DFT results

HSE06 run on FrAg₃S₂ (P3̄m1, no. 164) finished: computed smallest direct gap = 3.303 eV, hole effective mass m_h* harmonically averaged over directions = 0.702 m0
revTPSS run on Y₄O₃ (I4/mmm, no. 139) finished: DOS within ~0.2 eV of E_F = 0.595 states/eV per atom
PBEsol run on ordered InAs₀.₂₅Sb₀.₇₅ (Pmm2, no. 25) finished: mean atomic volume = 33.0 A^3/atom
r2SCAN+SOC run on Y₂Pt₂In (P4/mbm, no. 127), -1.5% biaxial strain in the (001) plane (remark: doubtful) finished: DOS within ~0.2 eV of E_F = 0.594 states/eV per atom, E_strained − E_unstrained = 4.502 meV per atom